DFT results

Within r2SCAN+rVV10, Sr<sub>3</sub>RaI<sub>8</sub> in R-3m is found to have an average QTAIM charge of Ra of 1.54 e, an average QTAIM charge of Sr of 1.55 e and an average QTAIM charge of I of -0.77 e.